Calculated properties

r2SCAN meta-GGA gives S migration by the interstitial mechanism in TaSi2 (P6222) (at rest S takes a site of Si and pushes that atom out, at the highest saddle for diffusion in three dimensions, S next to 4 Si and 2 Ta, host Si displaced off the lattice sites) a ħω_min of the three S normal modes (frozen host) of 34 meV, a S LVM energy (middle of 3 modes, fixed host) of 44 meV and a highest vibrational mode energy ħω of S (host atoms fixed) of 54 meV.
RPBE gives the S$_{i}$ defect in Co (Fm-3m) (FM state, most stable position, S 6-fold coordinated to Co) a ħω_min of the three S normal modes (frozen host) of 52 meV, a S LVM energy (middle of 3 modes, fixed host) of 52 meV and a highest vibrational mode energy ħω of S (host atoms fixed) of 52 meV.